Within HSE06@PBE, In2Al2S5O in C2 (-1% uniaxial strain along [100]) is found to have a calculated lowest direct bandgap of 1.714 eV.

cubic GeTiO3 in Pm-3m was studied in HSEsol, where its calculated lowest direct bandgap equals 3.107 eV.

orthorhombic GeSiO4 in Cmmm was studied in PBEsol+U, where its calculated lowest direct bandgap equals 3.065 eV.

Sn3N4 in P31c was studied in DFT (PBE), where its calculated lowest direct bandgap equals 0.497 eV. Experimentally, Sn3N4 (γ, spinel, Fd-3m) has a band gap of 1.55 eV.

Within r2SCANh, β-cristobalite-type GeO2 in I-42d is found to have a calculated lowest direct bandgap of 5.655 eV. Experiment gives GeO2 (rutile, P42/mnm) a band gap of 4.68 eV.

Within RPBE, aluminum nitride (AlN) is found to have a calculated lowest direct bandgap of 4.005 eV. Measurements on AlN (P63mc) find a band gap of 6.2 eV (2H, 300 K).

trigonal InGa5N6 in P31m was studied in HSE06@PBE, where its calculated lowest direct bandgap equals 2.596 eV.

tetragonal barium acetylide (BaC2) in I4/mmm (keeping the SrC2 lattice) was studied in DFT (PBEsol), where its calculated lowest direct bandgap equals 1.441 eV.

Within HSE06@PBE, orthorhombic MgZnSe2 in Pmn2_1 is found to have a calculated lowest direct bandgap of 2.901 eV.

Within DFT (PBE), a sheet of BiSbSe3 is found to have a calculated lowest direct bandgap of 0.901 eV.

orthorhombic Zn3S2Se in Imm2 ((010) plane strained biaxially by -3%, remaining dimensions unchanged) was studied in revPBE, where its calculated lowest direct bandgap equals 2.005 eV.

tetragonal lithium hydroxide (LiOH) in P4/nmm (ε_biax = +2% in the (001) plane) was studied in DFT (r2SCAN), where its calculated lowest direct bandgap equals 4.849 eV.